formula & symmetry & theory & result \\
\hline
U2Al & C2/m, monoclinic & r2SCAN & ρ_calc 13.51 g/cm3; energy above the lowest-energy combination of other phases 56 meV/atom; cohesive energy (E_coh) 4.92 eV/atom; DOS(EF) 1.57 per eV per atom \\
Pd16B3 & C2/c & LDA & ρ_calc 11.50 g/cm3; energy above the lowest-energy combination of other phases 1 meV/atom; DOS(EF) 0.48 per eV per atom \\
Pd3AuGa4 & R3, rhombohedral & r2SCAN & ρ_calc 10.85 g/cm3; energy above the lowest-energy combination of other phases 17 meV/atom; cohesive energy (E_coh) 3.92 eV/atom; DOS(EF) 0.17 per eV per atom \\
Sc16Cu32Ga15N & Im-3m & PBEsol & ρ_calc 7.04 g/cm3; energy above the lowest-energy combination of other phases 117 meV/atom; DOS(EF) 0.39 per eV per atom \\
ZnGaPS & R3m & r2SCAN+rVV10 & ρ_calc 4.16 g/cm3; energy above the lowest-energy combination of other phases 25 meV/atom; cohesive energy (E_coh) 3.55 eV/atom \\
Bi2MgTiO6 & P2_1/c, monoclinic & r2SCAN+rVV10 & ρ_calc 8.15 g/cm3; energy above the lowest-energy combination of other phases 19 meV/atom; cohesive energy (E_coh) 5.20 eV/atom \\
AcIr2Al2 & P4/nmm, tetragonal & r2SCAN & ρ_calc 11.24 g/cm3; energy above the lowest-energy combination of other phases -15 meV/atom; cohesive energy (E_coh) 5.91 eV/atom; DOS(EF) 0.37 per eV per atom \\
Ho2PtGa8 & P4/mmm, tetragonal & r2SCAN & ρ_calc 8.86 g/cm3; energy above the lowest-energy combination of other phases 25 meV/atom; DOS(EF) 0.33 per eV per atom \\
Sr3O(CO4) & I4/mcm, tetragonal & r2SCAN & ρ_calc 5.06 g/cm3; cohesive energy (E_coh) 5.64 eV/atom \\
Hf3TiSn4O12 & Pm, monoclinic & r2SCAN & ρ_calc 7.44 g/cm3; energy above the lowest-energy combination of other phases 138 meV/atom; cohesive energy (E_coh) 6.18 eV/atom \\
PbGa2O4 & Ama2, orthorhombic & r2SCAN & ρ_calc 6.43 g/cm3; energy above the lowest-energy combination of other phases 1 meV/atom; cohesive energy (E_coh) 4.68 eV/atom \\
BiS2 & C2/m, monoclinic & r2SCAN+D4 & ρ_calc 6.24 g/cm3; energy above the lowest-energy combination of other phases 13 meV/atom \\